Simulation summary

* UCo2Si2 (Fmmm), neutral U vacancy (VU), supercell size: 30 atoms: DFT (PBEsol) spin polarization near the Fermi level 5.96 %
* RbWCl6 (R-3m), vanadium-for-W substitution, 1 out of 4: hybrid DFT (HSE06) spin polarization near the Fermi level 99.83 %, total spin magnetic moment of the cell 3 μ_B, maximum local spin moment 1.004 μ_B
* K2TiFeO6 (P4mm), Nb substituting for Ti, 1 in 4: hybrid DFT (HSE06) (remark: doubtful) spin polarization near the Fermi level 45.53 %
* RuCo2CuAl4(100) slab (I4/mmm), 3.9 Å thick film: hybrid DFT (HSE06) spin polarization near the Fermi level 24.00 %, maximum local spin moment 1.810 μ_B
* ErIr2Si2(100) slab (I4/mmm), 4.0 Å thick film: DFT (r2SCAN) spin polarization near the Fermi level -50.37 %, maximum local spin moment 2.841 μ_B
* Mg3Gd(110) slab (Fm-3m), 7.7 Å thick film: hybrid DFT (HSE06) (remark: not the ground state) spin polarization near the Fermi level 9.44 %, maximum local spin moment 7.484 μ_B
* bcc vanadium, Gd at a substitutional site (Gd_V), 1 out of 32: DFT (r2SCAN) (remark: doubtful) spin polarization near the Fermi level -3.04 %, total spin magnetic moment of the cell 9.88 μ_B, maximum local spin moment 7.332 μ_B
* Cr4GeC2As(11-20) slab (P-6m2), 7.3 Å thick film: DFT (PBEsol) spin polarization near the Fermi level -3.71 %, maximum local spin moment 1.504 μ_B
* Ti3FeAl3Si2 (P31m), neutral Fe antisite on the Ti site (FeTi), supercell size: 27 atoms: HSEsol spin polarization near the Fermi level -3.30 %, maximum local spin moment 2.995 μ_B
* PbFCl-type cerium oxychloride: DFT (PBEsol) spin polarization near the Fermi level 98.76 %, maximum local spin moment 0.897 μ_B
* UAuCu4 (F-43m), neutral U antisite on the Au site (UAu), supercell size: 24 atoms: DFT (PBEsol) (remark: not the ground state; doubtful) spin polarization near the Fermi level 2.66 %, total spin magnetic moment of the cell 0.966 μ_B, maximum local spin moment 0.272 μ_B
* Cs2IrClBr5 (I4mm), neutral Cl-on-Br antisite (site 2 of 2), 36-atom cell: DFT (r2SCAN) spin polarization near the Fermi level -49.59 %, total spin magnetic moment of the cell 4 μ_B, maximum local spin moment 0.591 μ_B